Calculated properties

When ordered Hf$_{0.75}$Ti$_{0.25}$C (#47) is calculated with PET-OMAD-S (machine-learned potential), the formation energy from the elements is -0.95 eV atom⁻¹.